Simulation summary

Task: estimate the r2SCAN+rVV10 result for C16H10AgClN2O4 [Pc].
Answer: modulus of elasticity in shear 5.9 GPa, elastic modulus 15.7 GPa, lateral contraction ratio ν 0.34, density 2.11 g/cm³, bulk modulus 15.7 GPa and Ranganathan–Ostoja-Starzewski anisotropy index 1.7

Task: estimate the r²SCAN result for LaRh6Sb4 [P-6m2].
Answer: modulus of elasticity in shear 50.4 GPa, elastic modulus 137 GPa, lateral contraction ratio ν 0.36, density 10.2 g/cm³, bulk modulus 163 GPa and Ranganathan–Ostoja-Starzewski anisotropy index 0.01